First-principles data

According to r2SCAN+rVV10//rev-vdW-DF2, SiH3Cl adsorbed on the Ni/Si-terminated NiSi(111) surface (remark: the same calculation in rev-vdW-DF2 missed its lab check on binding energies) has a free energy of adsorption with harmonic vibrational contributions at 200 °C and 10 Pa of 0.70 eV, a free energy of adsorption with harmonic vibrational contributions at 300 °C and 10 Pa of 0.91 eV and a free energy of adsorption with harmonic vibrational contributions at 400 °C and 10 Pa of 1.12 eV.
According to r2SCAN+rVV10//rev-vdW-DF2, MoH2Cp2 adsorbed on Mo(321) (remark: the same calculation in rev-vdW-DF2 missed its lab check on binding energies) has a free energy of adsorption with harmonic vibrational contributions at 200 °C and 10 Pa of -3.89 eV, a free energy of adsorption with harmonic vibrational contributions at 300 °C and 10 Pa of -3.62 eV and a free energy of adsorption with harmonic vibrational contributions at 400 °C and 10 Pa of -3.35 eV.
According to optB88-vdW//rev-vdW-DF2, NHNH on Ir(211) (remark: the same calculation in rev-vdW-DF2 missed its lab check on binding energies) has a free energy of adsorption with harmonic vibrational contributions at 200 °C and 10 Pa of -1.65 eV, a free energy of adsorption with harmonic vibrational contributions at 300 °C and 10 Pa of -1.39 eV and a free energy of adsorption with harmonic vibrational contributions at 400 °C and 10 Pa of -1.14 eV.
According to r2SCAN+rVV10//rev-vdW-DF2, CH3C(O)NCH2 on Ru(0001) (remark: the same calculation in rev-vdW-DF2 missed its lab check on binding energies) has a free energy of adsorption with harmonic vibrational contributions at 200 °C and 10 Pa of -1.78 eV, a free energy of adsorption with harmonic vibrational contributions at 300 °C and 10 Pa of -1.48 eV and a free energy of adsorption with harmonic vibrational contributions at 400 °C and 10 Pa of -1.18 eV.
According to rev-vdW-DF2, MoOBr3/t-MoSi2(112) (Si-terminated) (remark: this method missed its lab check on binding energies; some starts fell apart, so it may be short-lived) has a free energy of adsorption with harmonic vibrational contributions at 200 °C and 10 Pa of -2.15 eV, a free energy of adsorption with harmonic vibrational contributions at 300 °C and 10 Pa of -1.84 eV and a free energy of adsorption with harmonic vibrational contributions at 400 °C and 10 Pa of -1.53 eV.
At the r2SCAN+rVV10//rev-vdW-DF2 level, SiH2Cl2/t-WSi2(112) (Si-terminated) (remark: the same calculation in rev-vdW-DF2 missed its lab check on binding energies) shows a free energy of adsorption with harmonic vibrational contributions at 200 °C and 10 Pa of 0.77 eV, a free energy of adsorption with harmonic vibrational contributions at 300 °C and 10 Pa of 0.99 eV and a free energy of adsorption with harmonic vibrational contributions at 400 °C and 10 Pa of 1.22 eV.
At the RPBE//rev-vdW-DF2 level, CH3NH2* on the Si-terminated RhSi(011) surface (MnP structure type, axes b < a < c) (remark: the same calculation in rev-vdW-DF2 missed its lab check on binding energies) shows a free energy of adsorption with harmonic vibrational contributions at 200 °C and 10 Pa of 0.45 eV, a free energy of adsorption with harmonic vibrational contributions at 300 °C and 10 Pa of 0.69 eV and a free energy of adsorption with harmonic vibrational contributions at 400 °C and 10 Pa of 0.94 eV.
According to optB88-vdW//rev-vdW-DF2, the Si-terminated C49-TiSi2(021) slab (cell edges a < c < b) with adsorbed SiBrCl3 (remark: the same calculation in rev-vdW-DF2 missed its lab check on binding energies) has a free energy of adsorption with harmonic vibrational contributions at 200 °C and 10 Pa of 0.77 eV, a free energy of adsorption with harmonic vibrational contributions at 300 °C and 10 Pa of 1.01 eV and a free energy of adsorption with harmonic vibrational contributions at 400 °C and 10 Pa of 1.26 eV.
At the r2SCAN+rVV10//rev-vdW-DF2 level, CH3CHO adsorbed on the Al/Rh-terminated RhAl(110) surface (remark: the same calculation in rev-vdW-DF2 missed its lab check on binding energies) shows a free energy of adsorption with harmonic vibrational contributions at 200 °C and 10 Pa of 0.17 eV, a free energy of adsorption with harmonic vibrational contributions at 300 °C and 10 Pa of 0.45 eV and a free energy of adsorption with harmonic vibrational contributions at 400 °C and 10 Pa of 0.72 eV.
At the rev-vdW-DF2 level, SiCl2I2 on Ni-terminated δ-Ni2Si(100), indexed with b < a < c (remark: this method missed its lab check on binding energies; some starts fell apart, so it may be short-lived) shows a free energy of adsorption with harmonic vibrational contributions at 200 °C and 10 Pa of -0.32 eV, a free energy of adsorption with harmonic vibrational contributions at 300 °C and 10 Pa of -0.05 eV and a free energy of adsorption with harmonic vibrational contributions at 400 °C and 10 Pa of 0.22 eV.
According to optB88-vdW//rev-vdW-DF2, chd adsorbed on N/Ti-terminated TiN(100) (chd: 1,3-cyclohexadiene) (remark: the same calculation in rev-vdW-DF2 missed its lab check on binding energies) has a free energy of adsorption with harmonic vibrational contributions at 200 °C and 10 Pa of 0.34 eV, a free energy of adsorption with harmonic vibrational contributions at 300 °C and 10 Pa of 0.59 eV and a free energy of adsorption with harmonic vibrational contributions at 400 °C and 10 Pa of 0.84 eV.
At the optB88-vdW//rev-vdW-DF2 level, SiH3OC(CF3)(CHC(CF3)(O)) adsorbed on Cu(111) (remark: the same calculation in rev-vdW-DF2 missed its lab check on binding energies) shows a free energy of adsorption with harmonic vibrational contributions at 200 °C and 10 Pa of 0.47 eV, a free energy of adsorption with harmonic vibrational contributions at 300 °C and 10 Pa of 0.77 eV and a free energy of adsorption with harmonic vibrational contributions at 400 °C and 10 Pa of 1.07 eV.
According to optB88-vdW//rev-vdW-DF2, Al(EtCp) adsorbed on Al/Ni-terminated NiAl(110) (remark: the same calculation in rev-vdW-DF2 missed its lab check on binding energies) has a free energy of adsorption with harmonic vibrational contributions at 200 °C and 10 Pa of -1.13 eV, a free energy of adsorption with harmonic vibrational contributions at 300 °C and 10 Pa of -0.85 eV and a free energy of adsorption with harmonic vibrational contributions at 400 °C and 10 Pa of -0.57 eV.
According to optB88-vdW//rev-vdW-DF2, CpH adsorbed on Ru/Si-terminated CsCl-type RuSi(110) (remark: the same calculation in rev-vdW-DF2 missed its lab check on binding energies) has a free energy of adsorption with harmonic vibrational contributions at 200 °C and 10 Pa of 0.12 eV, a free energy of adsorption with harmonic vibrational contributions at 300 °C and 10 Pa of 0.41 eV and a free energy of adsorption with harmonic vibrational contributions at 400 °C and 10 Pa of 0.68 eV.
According to optB88-vdW//rev-vdW-DF2, HCHO adsorbed on the Al/Sc-terminated Al3Sc(111) surface (remark: the same calculation in rev-vdW-DF2 missed its lab check on binding energies) has a free energy of adsorption with harmonic vibrational contributions at 200 °C and 10 Pa of -0.94 eV, a free energy of adsorption with harmonic vibrational contributions at 300 °C and 10 Pa of -0.68 eV and a free energy of adsorption with harmonic vibrational contributions at 400 °C and 10 Pa of -0.43 eV.
According to r2SCAN+rVV10//rev-vdW-DF2, Ru(EtCp)2 adsorbed on Al-terminated RuAl(100) (remark: the same calculation in rev-vdW-DF2 missed its lab check on binding energies) has a free energy of adsorption with harmonic vibrational contributions at 200 °C and 10 Pa of 0.56 eV, a free energy of adsorption with harmonic vibrational contributions at 300 °C and 10 Pa of 0.83 eV and a free energy of adsorption with harmonic vibrational contributions at 400 °C and 10 Pa of 1.10 eV.
At the rev-vdW-DF2 level, SiCl4 adsorbed on Rh(111) (remark: this method missed its lab check on binding energies) shows a free energy of adsorption with harmonic vibrational contributions at 200 °C and 10 Pa of 0.61 eV, a free energy of adsorption with harmonic vibrational contributions at 300 °C and 10 Pa of 0.84 eV and a free energy of adsorption with harmonic vibrational contributions at 400 °C and 10 Pa of 1.07 eV.
According to rev-vdW-DF2, Ir(C2H4)2Cp adsorbed on Al/Ir-terminated IrAl(110) (remark: this method missed its lab check on binding energies) has a free energy of adsorption with harmonic vibrational contributions at 200 °C and 10 Pa of 0.70 eV, a free energy of adsorption with harmonic vibrational contributions at 300 °C and 10 Pa of 0.97 eV and a free energy of adsorption with harmonic vibrational contributions at 400 °C and 10 Pa of 1.24 eV.
According to r2SCAN+rVV10//rev-vdW-DF2, HCHO adsorbed on Pt(111) (remark: the same calculation in rev-vdW-DF2 missed its lab check on binding energies) has a free energy of adsorption with harmonic vibrational contributions at 200 °C and 10 Pa of 0.29 eV, a free energy of adsorption with harmonic vibrational contributions at 300 °C and 10 Pa of 0.55 eV and a free energy of adsorption with harmonic vibrational contributions at 400 °C and 10 Pa of 0.81 eV.